| crystal | space group | system | functional | result |
|---|---|---|---|---|
| CuAu-I ordered In0.5Ga0.5As | - | C–C defect pair (C_As–C_As), In and Ga in alternate (001) planes (the real alloy is mostly random), charge +2, C1 symmetry | HSE06 at r2SCAN's lattice | bond length C-C (at the defect, 64-site cell, one k-point) 1.250 Å |
| 3C-SiC | F-43m | interstitial C, 3C polytype, charge +2, D2d symmetry | RPBE at r2SCAN's lattice | bond length C-C (at the defect) 1.276 Å |